Computed values

According to RPBE, Cu substituting for Ta at the (11-21) twin boundary in WC-type TaN (one solute atom per 0.66 nm²) (remark: not checked against measurements) has a segregation energy at the most stable site, relative to a substitutional site in bulk TaN (negative = favorable segregation) of -1.40 eV.